Calculated properties

## Fe2P2O7 [C2/m]
PBEsol results
total magnetic moment per atom: 0.73 μB per atom

## CeTeF [P6₃/mmc, No. 194]
PBEsol+SOC results
total magnetic moment per atom: 0.31 μB per atom

## intermetallic Zr₃Ru₂Fe [P4/mmm, No. 123], 12 GPa
PBEsol results
total magnetic moment per atom: 0.04 μB per atom

## neptunium carbide (NpC₆) [P4/mmm, No. 123]
r2SCAN results
remark: not the ground state
total magnetic moment per atom: 0.00 μB per atom

## neptunium nitride (NpN₂) [Fm-3m, No. 225]
r2SCAN results
total magnetic moment per atom: 0.33 μB per atom

## neptunium rhodium germanide (NpRh₂Ge₂) [I4/mmm, No. 139]
r2SCAN-L results
total magnetic moment per atom: 0.85 μB per atom

## Co2NiCu3Sn2 [Pm], -0.5% uniaxial strain along [001]
r2SCAN results
total magnetic moment per atom: 0.36 μB per atom

## intermetallic Co₃FePdNi₃ [P4mm, No. 99]
SCAN+rVV10 results
total magnetic moment per atom: 1.36 μB per atom

## CsCl-type CoSi [Pm-3m, No. 221], ε_biax = -1.5% in the (001) plane
r2SCAN+SOC results
total magnetic moment per atom: 0.43 μB per atom

## intermetallic Zr₂VFe₃ [R-3m, No. 166], ferromagnetic alignment
OFR2 results
total magnetic moment per atom: 0.32 μB per atom

## intermetallic TiRuCoCu [Pmmm, No. 47]
mBEEF results
total magnetic moment per atom: 0.40 μB per atom

## Zr2CoNiPb2 [P-4m2]
LDA results
total magnetic moment per atom: 0.00 μB per atom

## KCoF3 [P4/mmm], +0.75% uniaxial strain along [001]
r2SCAN results
total magnetic moment per atom: 0.00 μB per atom

## FeCoPt [P63/mmc]
PBEsol results
total magnetic moment per atom: 1.62 μB per atom

## manganese tungsten oxide (MnWO₄) [P2/c, No. 13]
PBEsol results
total magnetic moment per atom: 0.83 μB per atom

## intermetallic Ru₂Co₂Cu [I4mm, No. 107]
rVV10 results
total magnetic moment per atom: 0.15 μB per atom

## intermetallic Ni₃RhPt₄ [I4/mmm, No. 139]
PBEsol results
total magnetic moment per atom: 0.41 μB per atom

## copper molybdenum chloride (Cu₂MoCl₆) [R-3, No. 148], ε_biax = +1.5% in the (0001) plane
HSE12s results
total magnetic moment per atom: 0.22 μB per atom

## Sc4CoAg3 [P4/mmm], +2.4% uniaxial strain along [001]
EV93 results
total magnetic moment per atom: 0.05 μB per atom

## HfV2SnS8 [P2/m], spins ferromagnetic
rVV10 results
total magnetic moment per atom: 0.15 μB per atom

## cesium titanium fluoride (Cs₃TiF₆) [I4/mmm, No. 139]
PBEsol results
total magnetic moment per atom: 0.10 μB per atom

## intermetallic Pd₃Ni₃Cd₂ [Pmmm, No. 47]
r2SCAN results
total magnetic moment per atom: 0.31 μB per atom

## CrHgO2 [R-3m], on the lattice of CrZnO2
PBEsol results
total magnetic moment per atom: 0.61 μB per atom

## LiFeBr2I2 [C2], -1.5% biaxial strain in the (001) plane
HSEsol results
total magnetic moment per atom: 0.00 μB per atom

## zinc vanadium aluminum oxide (ZnVAlO₄) [Imma, No. 74], ferromagnetic
PBEsol results
total magnetic moment per atom: 0.29 μB per atom

## 2H-VTe₂ [P6₃/mmc, No. 194]
r2SCAN results
total magnetic moment per atom: 0.33 μB per atom

## Co3Pt2 [P-3m1], -0.75% biaxial strain in the (0001) plane
rSCAN results
total magnetic moment per atom: 1.14 μB per atom

## intermetallic Co₅Zn₃ [Cmmm, No. 65]
PBEsol+SOC results
total magnetic moment per atom: 0.83 μB per atom

## H4CoO2F2 [C2/m]
BEEF-vdW results
total magnetic moment per atom: 0.33 μB per atom

## infinite-layer LaNiO₂, 15 GPa
LAK results
total magnetic moment per atom: 0.24 μB per atom

## NbCrW4CN5 [Pm]
r2SCAN-L results
total magnetic moment per atom: 0.20 μB per atom

## Ru2FeAl [Fm-3m], -0.8% biaxial strain in the (110) plane
PBEsol results
remark: not the ground state
total magnetic moment per atom: 0.75 μB per atom